formula & space group & case & method & midgap formation energy [eV] \\
\hline
LaCuSe2 & P21/c & F on Se's site, site 4e at 0.09 0.72 0.5, in the growth that favours it most & r2SCAN with HSE06 band edges & 1.55 \\